Computed values

r2SCAN+U run on cobalt hexafluorosilicate [C2/m] finished: E_form = -3.03 eV atom⁻¹
HSE06 hybrid DFT run on Sr2ScO3I [P4/nmm] finished: theoretical band-gap energy = 4.98 eV
mBJ run on NbI3Br [Cmc21] finished: theoretical Tran–Blaha modified Becke–Johnson (TB-mBJ) electronic band gap = 0.97 eV
HSEsol run on BaMg4PbSb2 [P4/mmm] finished: E_form = -0.61 eV atom⁻¹
PBE0 run on Bi6MgZr6F44 [F-43m] finished: total magnetic moment per atom = 0.00 Bohr magnetons per atom
HSE06 hybrid DFT run on SnP2Se3S3 [R3] finished: theoretical direct band gap = 1.46 eV
r2SCAN meta-GGA run on CrAl6 [P312] finished: E_form = -0.07 eV atom⁻¹
HSE06 hybrid DFT run on Sr6Lu17AgO32 [P1] finished: theoretical band-gap energy = 4.78 eV
r2SCAN meta-GGA run on CsGdPt4Ga2 [P-6m2] finished: V/N = 23.0 Å3/atom
r2SCAN meta-GGA run on BaBe4O5 [C2/m] finished: theoretical direct band gap = 5.55 eV
r2SCAN meta-GGA run on Li6Cd5Se6S2 [P-4m2] finished: total magnetic moment per atom = 0.00 Bohr magnetons per atom
HSE06 with spin-orbit coupling run on platinum(IV) bromide [I41/a] finished: energy gap Eg from the HSE06 hybrid functional with spin–orbit interaction = 2.05 eV, valence-band-edge spin splitting calculated with HSE06 = 0.000 meV, HSE06 Rashba coefficient αR at the VBM = 0.00 eV Å, CB-edge spin splitting Δc from HSE06 = 0.000 meV, CBM Rashba splitting coefficient calculated with HSE06 = 0.00 eV Å, valley splitting at the valence band maximum (HSE06) = 0.000 meV
r2SCAN meta-GGA run on rock-salt VC [Fm-3m] finished: theoretical band-gap energy = 0.00 eV; vs measured: band gap = 0 eV (NaCl type, a metal, no gap)
QSGW with the vertex run on LiBaSF [P4/nmm] finished: vertex-corrected QSGW band gap = 5.92 eV, vertex-corrected QSGW direct band gap = 5.92 eV
r2SCAN+U run on BeFe2(TeO3)4 [I-42d] finished: E_form = -1.48 eV atom⁻¹
r2SCAN meta-GGA run on RbLaMg7As6 [R3] finished: V/N = 24.4 Å3/atom
r2SCAN meta-GGA run on Ir2MnSn [I4/mmm] finished: theoretical band-gap energy = 0.00 eV
DFT (PBE) run on KNdPdO3 [C2/m] (remark: 4f moments left out) finished: total magnetic moment per atom = 0.00 Bohr magnetons per atom
optB86b-vdW run on MoSBr [F-43m] finished: mass per unit volume = 5.63 g/cm^3, decomposition energy (negative if stable) = -20 meV/atom
the learned potential PET-MAD, at its own relaxed structure and not DFT's run on Tl2PtI5 [P-1] finished: volume V after geometry optimisation with a machine-learned force field = 40.75 Å3/atom, MLIP formation energy (MLIP-relaxed structures) = -0.475 eV atom⁻¹, MLIP energy above competing phases (MLIP-relaxed structures) = 26 meV/atom
RPBE against the same mixture run on Ca2(OH)4·3H2O [C2], compare: mixture finished: RPBE energy relative to the mixture of competing phases = 19 meV/atom
PBE force theorem, Monte Carlo run on Fe7Al [Im-3m], transition: Curie finished: Curie temperature from the magnetic force theorem = 1305 K
DFT (PBE) run on CaCrN2 [P4/nmm] finished: total magnetic moment per atom = 0.00 Bohr magnetons per atom
r2SCAN+rVV10 run on Rb2MgNiCl6 [P-3m1] finished: site magnetic moment (max.) = 1.59 Bohr magnetons, magnetization = 0.00 T, energy change from FM to the most stable non-FM ordering = -3 meV per magnetic atom